First-principles data

Calculations on Ga25Ge14Se61 glass (at.%) with r2SCAN with HSE06's shift (remark: a learned potential made the glass; this method failed a lab check: Tauc gap, between like materials) yield a computed optical band gap (Tauc) of 1.64 eV.

With r2SCAN with HSE06's shift, we obtain for Hf0.67Zr0.33O1.381N0.413 glass (remark: a learned potential made the glass) a computed optical band gap (Tauc) of 3.68 eV and a real part of the refractive index at 633 nm of 2.330.

With r²SCAN, we obtain for (In2O3)0.279(SnO2)0.529(Ga2O3)0.132(Al2O3)0.059 glass (remark: a learned potential made the glass) a dielectric constant κ (static) of 14.7.

With r²SCAN, we obtain for (Ta2O5)0.351(BaO)0.365(TeO2)0.284 glass (remark: a learned potential made the glass) a dielectric constant κ (static) of 16.1.

With r2SCAN+rVV10, we obtain for amorphous Al51Y31Hf18 oxide (remark: a learned potential made the glass) a material density of 5.167 g/cm3, a Young's modulus E of 132 GPa, an avg. CN of cations of 5.46, a mean bond length of 2.059 Å and an E_form of -3.52 eV atom⁻¹.

With r2SCAN+rVV10, we obtain for amorphous Zr65Lu35 oxide (remark: a learned potential made the glass) a material density of 6.834 g/cm3, a Young's modulus E of 139 GPa, an avg. CN of cations of 6.43, a mean bond length of 2.174 Å and an E_form of -3.71 eV atom⁻¹.

Calculations on C60H40 glass (density 2.467 g/cm³) with r2SCAN+rVV10 (remark: a learned potential made the glass) yield a Young's modulus E of 378 GPa, an average number of nearest neighbors per atom of 3.72, a mean bond length of 1.498 Å, an E_form of 0.250 eV atom⁻¹ and a pressure P of 27 GPa.

With r2SCAN with HSE06's shift, we obtain for Si0.51Al0.49O1.048N0.471 glass (remark: a learned potential made the glass) a computed optical band gap (Tauc) of 5.34 eV and a real part of the refractive index at 633 nm of 1.745.

With r2SCAN+rVV10, we obtain for amorphous Ta50Zr34Hf16 oxide (remark: a learned potential made the glass) a material density of 7.317 g/cm3, a Young's modulus E of 105 GPa, an avg. CN of cations of 6.13, a mean bond length of 2.056 Å and an E_form of -3.32 eV atom⁻¹.

Calculations on amorphous Ge55Ta45 oxide with r²SCAN (remark: a learned potential made the glass) yield a dielectric constant κ (static) of 12.3.

With r²SCAN, we obtain for amorphous Ge16Sn12Se72 (remark: a learned potential made the glass) a dielectric constant κ (static) of 9.38.

Calculations on La0.51Al0.34Zr0.15O1.225N0.233 glass with r2SCAN with HSE06's shift (remark: a learned potential made the glass) yield a computed optical band gap (Tauc) of 3.91 eV and a real part of the refractive index at 633 nm of 2.057.